Computed values

crystal & space group & case & functional & result \\
\hline
trigonal In3BN3P & P3m1 & -1% biaxial strain in the (11-20) plane & N12 & total energy per atom referenced to zero strain 2.675 meV atom⁻¹; average in-plane stress (tensile positive) -2.847 GPa \\
Si7C & Pmm2 & +2.4% uniaxial strain along [010], other dimensions held & GGA-PBEsol & total energy per atom referenced to zero strain 6.286 meV atom⁻¹; uniaxial tensile stress (negative in compression) 4.666 GPa \\
NaCl-type CdSe & - & -1.2% biaxial strain in the (110) plane & PET-MAD-S 1.6 (machine-learned potential) & total energy per atom referenced to zero strain 2.454 meV atom⁻¹; average in-plane stress (tensile positive) -1.401 GPa \\
trigonal TiSnS4 & P-3m1 & +1.5% biaxial strain in the (0001) plane & r²SCAN+D3(BJ) & total energy per atom referenced to zero strain 4.802 meV atom⁻¹; average in-plane stress (tensile positive) 2.436 GPa \\
orthorhombic ordered In0.25Ga0.75As & Pmm2 & +1% biaxial strain in the (010) plane, other dimensions held & GFN1-xTB (tight binding) & total energy per atom referenced to zero strain 2.043 meV atom⁻¹; average in-plane stress (tensile positive) 1.324 GPa \\
tetragonal GaAl2PAs2 & I-4m2 & +2% uniaxial strain along [001], other dimensions held & GGA-PBEsol & total energy per atom referenced to zero strain 2.964 meV atom⁻¹; uniaxial tensile stress (negative in compression) 2.223 GPa \\
MgTe & F-43m & -1% uniaxial strain along [001] & r2SCAN meta-GGA & total energy per atom referenced to zero strain 0.237 meV atom⁻¹; uniaxial tensile stress (negative in compression) -0.220 GPa \\
hexagonal ordered Sn0.5Ge0.5 & P-6m2 & -3% uniaxial strain along [0001], other dimensions held & GFN1-xTB (tight binding) & total energy per atom referenced to zero strain 9.426 meV atom⁻¹; uniaxial tensile stress (negative in compression) -3.626 GPa \\
rhombohedral ordered Ga0.75Al0.25P0.5As0.5 & R3m & +2% biaxial strain in the (11-20) plane & r2SCAN meta-GGA & total energy per atom referenced to zero strain 9.274 meV atom⁻¹; average in-plane stress (tensile positive) 3.364 GPa \\
trigonal Ca2Al2Se5 & P-3m1 & +1.5% biaxial strain in the (0001) plane & r²SCAN+D3(BJ) & total energy per atom referenced to zero strain 3.618 meV atom⁻¹; average in-plane stress (tensile positive) 1.472 GPa \\
tetragonal ZrGeO4 & I4_1/amd & +1% biaxial strain in the (001) plane, other dimensions held & optB88-vdW & total energy per atom referenced to zero strain 2.991 meV atom⁻¹; average in-plane stress (tensile positive) 3.809 GPa \\
B19 WIr & Pmma & +1.6% biaxial strain in the (001) plane, other dimensions held & PET-OMat-S (machine-learned potential) & total energy per atom referenced to zero strain 17.90 meV atom⁻¹; average in-plane stress (tensile positive) 11.45 GPa \\
tetragonal AlB2N2P & I-4m2 & -1.5% uniaxial strain along [110] & r2SCAN meta-GGA & total energy per atom referenced to zero strain 2.191 meV atom⁻¹; uniaxial tensile stress (negative in compression) -4.770 GPa \\
orthorhombic Ca3SnF2 & Cmcm & +1.6% biaxial strain in the (001) plane & r²SCAN+D3(BJ) & total energy per atom referenced to zero strain 2.894 meV atom⁻¹; average in-plane stress (tensile positive) 1.265 GPa \\
orthorhombic CoGe2 & Cmce & +1.5% biaxial strain in the (001) plane & PET-OMat-S (machine-learned potential) & total energy per atom referenced to zero strain 4.352 meV atom⁻¹; average in-plane stress (tensile positive) 3.119 GPa \\
half-Heusler TiCoSb & - & -3% uniaxial strain along [110], other dimensions held & rSCAN & total energy per atom referenced to zero strain 13.25 meV atom⁻¹; uniaxial tensile stress (negative in compression) -8.533 GPa \\
rhombohedral Sb2Te3 & R-3m & +1.2% shear strain between [1-100] and [11-20] & vdW-DF2 & total energy per atom referenced to zero strain 0.357 meV atom⁻¹; shearing stress (τ) 0.250 GPa \\
monoclinic HgPtCl6 & C2/m & +1.5% uniaxial strain along [001] & rVV10 & total energy per atom referenced to zero strain 0.433 meV atom⁻¹; uniaxial tensile stress (negative in compression) 0.367 GPa \\
tetragonal RbNa2SbO4 & I-42m & +3% biaxial strain in the (001) plane & GGA-PBEsol & total energy per atom referenced to zero strain 7.314 meV atom⁻¹; average in-plane stress (tensile positive) 2.367 GPa \\
rhombohedral Cd4Zn3S6Se & R3m & -0.5% biaxial strain in the (0001) plane & Stillinger-Weber (force field) & total energy per atom referenced to zero strain 0.530 meV atom⁻¹; average in-plane stress (tensile positive) -0.748 GPa \\
rhombohedral In3Ga4P6As & R3m & +1.5% biaxial strain in the (0001) plane & r²SCAN+D3(BJ) & total energy per atom referenced to zero strain 5.185 meV atom⁻¹; average in-plane stress (tensile positive) 2.390 GPa \\
monoclinic ordered Cs1.5K0.5LiP & Pm & +2.25% shear strain between [001] and [010] & PET-OMAD-S (machine-learned potential) & total energy per atom referenced to zero strain 0.443 meV atom⁻¹; shearing stress (τ) 0.193 GPa \\
trigonal ordered In0.25Ga0.75Te0.75Se0.25 & P3m1 & +1.5% biaxial strain in the (0001) plane & r²SCAN+D3(BJ) & total energy per atom referenced to zero strain 3.829 meV atom⁻¹; average in-plane stress (tensile positive) 1.317 GPa \\
L12 MnPt3 & Pm-3m & +2% biaxial strain in the (111) plane & MACE-MPA-0 (machine-learned potential) & total energy per atom referenced to zero strain 13.91 meV atom⁻¹; average in-plane stress (tensile positive) 6.872 GPa \\
cubic MgS2 & Pa-3 & +1% biaxial strain in the (001) plane & vdW-DF3-opt2 & total energy per atom referenced to zero strain 1.554 meV atom⁻¹; average in-plane stress (tensile positive) 1.297 GPa \\
rhombohedral ordered In0.25Ga0.75P0.25As0.75 & R3m & +3% uniaxial strain along [1-100] & GGA-PBEsol & total energy per atom referenced to zero strain 6.408 meV atom⁻¹; uniaxial tensile stress (negative in compression) 2.947 GPa \\
TiP2O6F2 & P-3m1 & -1.5% biaxial strain in the (0001) plane & r²SCAN+D3(BJ) & total energy per atom referenced to zero strain 4.733 meV atom⁻¹; average in-plane stress (tensile positive) -4.026 GPa \\
tetragonal Ga3PAs2 & I-4m2 & +1.2% biaxial strain in the (001) plane & WC & total energy per atom referenced to zero strain 2.329 meV atom⁻¹; average in-plane stress (tensile positive) 1.384 GPa \\
monoclinic Cs2MoO2S2 & C2/c & -2.4% biaxial strain in the (001) plane & MACE-MPA-0 (machine-learned potential) & total energy per atom referenced to zero strain 2.838 meV atom⁻¹; average in-plane stress (tensile positive) -0.661 GPa \\
tetragonal Cs2Li4Br5Cl & I-42m & +1.2% shear strain between [100] and [001] & r2SCAN meta-GGA & total energy per atom referenced to zero strain 0.172 meV atom⁻¹; shearing stress (τ) 0.158 GPa \\
GeBiTe2Se & C2 & +0.5% biaxial strain in the (001) plane & PET-OMat-S+D3(BJ) (machine-learned potential) & total energy per atom referenced to zero strain 0.347 meV atom⁻¹; average in-plane stress (tensile positive) 0.340 GPa \\
orthorhombic Mg2PN3 & Cmc2_1 & +1% biaxial strain in the (100) plane & GGA-PBEsol & total energy per atom referenced to zero strain 1.798 meV atom⁻¹; average in-plane stress (tensile positive) 2.813 GPa \\